With r2SCAN meta-GGA, we obtain for a pair made of an interstitial O atom and a vacancy on the Ge sublattice (O_i–V_Ge) in zincblende SiGe (an ordered alloy, charge 0, atom: Ge with 4 Si at 2.42 to 2.53 Å, 3.6 Å from the defect) a Bader charge of Ge (ground state) of -0.24 e and a change in the Bader charge of Ge (from the perfect crystal) of 0.11 e. With HSE06 hybrid DFT, we obtain for S adatom on free-standing monolayer 2H-MoTe2 (remark: the defect holds the carrier little better than the perfect sheet does; a charge is only barely stable; such values missed their lab check) a transition level above valence band (0/-1) of 1.50 eV, a transition level below conduction band (0/-1) of 0.07 eV and a transition level relative to the vacuum level (0/-1) of -3.71 eV. With DD-PBE0, we obtain for an O vacancy holding two H in amorphous Ga-Zn oxide (Ga:Zn = 1:5) (mean over sites) (remark: a learned potential made the glass; not checked against measurements) a transition level below conduction band (+2/0) of 0.42 eV and a transition level below conduction band (+2/0, after any downhill hop at each charge) of 0.44 eV. With r2SCAN+rVV10, we obtain for the etch step (*Si)2(*SiH)Si(NH2) + H2O(g) → (*Si)2Si(NH2)(OH) + *SiH2 (H2O breaking the Si-Si dimer bond) on Si(100)-(2×1), with one H on each dimer atom (1.18 nm² cell) (remark: this method missed its lab check on barriers) an activation barrier (from the adsorbed state) of 1.33 eV, a transition-state energy (relative to the separated reactants) of 0.97 eV and a reverse barrier of 2.01 eV. With r2SCAN + one-dimensional multiphonon theory with HSE06 coupling, we obtain for a Tc dopant on a Ga site in CuAu-I ordered In₀.₅Ga₀.₅As (space group P4̄m2) (net spin 1 μB at charge +1 and 0 μB at charge 0) (remark: other routes probably dominate; such values missed their lab check badly, and real capture can be far faster) a direct multiphonon capture cross-section at 300 K (electron capture at charge +1) of 7.2e-22 cm² and a direct multiphonon capture cross-section at 300 K (hole capture at charge 0) of 1.9e-18 cm². With LC-ωPBE-D3(BJ)/SMD//B3LYP-D4, we obtain for the aqueous cleavage of the Zr-N bond of Zr(OH)3-NH2 (a cluster model of the oxidised surface of a nitride of Zr) by HF2⁻ (3 further explicit waters, etchant at 1 mol/L, a path on which the metal first binds the new group) (remark: this method missed its lab check; includes the metal's uptake of water; the metal may hold too few waters) a Gibbs energy of the product complex relative to the separated reactants (25 °C) of -144.6 kJ/mol. Calculations on gaseous Ga(C12H22N3)(Me)2 (C12H22N3 has SMILES CN(C)Cc1ccc(CNC(C)(C)C)[n-]1) (from the crystal with space group P21/c, 4 formula units per primitive cell, hypothetical packing copied from the Al analogue) with rev-vdW-DF2 yield a dipole moment of 2.35 D, a mean Ga-N bond length of 2.205 Å and a mean Ga-C bond length of 1.982 Å. Calculations on the elementary step MoOBr* + * → MoO* + Br* on Mo(110) with rev-vdW-DF2 (remark: this method puts whole depositions too far uphill) yield a reaction energy (each species adsorbed separately) of 0.12 eV. With r2SCAN+rVV10, we obtain for the ligand transfer F* + Si(CH3)3(NMe2) → NMe2* + SiF(CH3)3, which hands NMe2 to a top In atom (originally bonded to 3 O and 3 F) on fluorinated bixbyite In2O3(111) with 3.4 F/nm² (1.78 nm² surface cell) (remark: the product has a lower form) a length of the new N-In bond in the product of 2.23 Å. Calculations on an O atom (bonded to 2 Ga and 2 Zn; 2.83 Å from the defect) at an O vacancy holding two H (charge 0; as two H on metals; the missing O was bonded to 2 Ga and 1 Zn; nearest metals Zn at 1.7 Å, Ga at 2.0 Å, Ga at 2.7 Å, Zn at 2.8 Å and Zn at 3.5 Å) in a-InGaZnO4 at a low density of 5.24 g/cm³ with r2SCAN meta-GGA (remark: not checked against measurements; a learned potential made the glass; includes a lasting rearrangement of the glass; with the core hole its sign may differ) yield an initial-state O 1s binding-energy shift (relative to its element's mean in the defect-free film) of 0.77 eV and an initial-state O 1s binding-energy shift (relative to the same atom without the defect) of 0.03 eV. Calculations on the reaction Pd* + 2 Cl* + NH3(g) → Pd vacancy + PdCl2(NH3)(g) at a top Pd atom (originally bonded to 4 Cl) on α-PdCl2(110) (1.55 nm² cell) with rev-vdW-DF2//r2SCAN+rVV10 (remark: not checked against measurements) yield an overall reaction energy per atom removed of 3.03 eV. With scalar-relativistic LDA, we obtain for an isolated pair of neutral C and S atoms (lowest electronic state found, classical scattering by the repulsive part of the potential, by centre-of-mass energy) (remark: not checked against measurements) a momentum-transfer cross section (at 100 eV) of 1.93 Å², a momentum-transfer cross section (at 300 eV) of 0.992 Å² and a momentum-transfer cross section (at 1000 eV) of 0.404 Å². Calculations on the reaction C3H8Cl2NSi* + H* → C3H9Cl2NSi at a full inhibitor layer of trichloro(propyl)silane (bound by Si(nPr)Cl3 + H* → SiC3H7Cl2* + HCl; 2.6 per nm²) on a-Si3N4 with 4.3 NH2/nm² and 4.3 NH/nm² (1.16 nm² supercell) with r2SCAN+rVV10 (remark: this method missed its lab check on layers' densities and losses; its edge-sharing tetrahedra may be unusually reactive; one patch of a glass that a learned potential made; other bonds change too; the slab has a lower form) yield a reaction energy (to the adsorbed products) of 2.23 eV, a reaction energy (to the separated products) of 3.14 eV and a desorption energy of the gaseous product of 0.91 eV. With r2SCAN meta-GGA, we obtain for oxygen-vacancy–nitrogen complex near the interface of an amorphous HfO2 film on amorphous In3GaZn2O8 (d_int = 2.9 Å (in a-In3GaZn2O8, from interface #1)) (remark: one site in one model; includes a wider rearrangement of the stack; a lower structure may be missing; not checked against measurements) a binding energy (positive if bound) relative to a free N atom (charge +2 before and after) of 1.60 eV, a binding energy (positive if bound) relative to a free N atom (Fermi level at mid-gap of amorphous In3GaZn2O8) of 1.60 eV and a binding energy (positive if bound) relative to a free N atom (Fermi level at the CBM of amorphous In3GaZn2O8) of 3.15 eV. Calculations on a Ga atom (bonded to 4 O; 3.14 Å from the defect) at an O vacancy (charge +2; the missing O was bonded to 4 Ga; nearest metals Ga at 1.9 Å, Ga at 2.1 Å, Ga at 2.4 Å, Ga at 2.6 Å and Ga at 3.1 Å) in Ga2O3 with an amorphous structure with r2SCAN meta-GGA (remark: such values missed their lab check; a learned potential made the glass) yield a quadrupole coupling C_Q of ⁷¹Ga of 10.7 MHz and a field-gradient asymmetry η of 0.34. With r2SCAN meta-GGA, we obtain for an O atom (bonded to 2 In, 1 Ga and 1 Zn at 1.87 to 2.50 Å) in amorphous In-Ga-Zn oxide (In:Ga:Zn = 1:3:6) (defect-free, quenched sample 4) (remark: such values missed their lab check; a learned potential made the glass) a quadrupole coupling C_Q of ¹⁷O of -3.53 MHz and a field-gradient asymmetry η of 0.45.